Simulation summary

At the rev-vdW-DF2 level, Sc2AuAl3 (R-3m) shows a density of states within about 0.4 eV of the Fermi level of 0.720 states/eV per atom.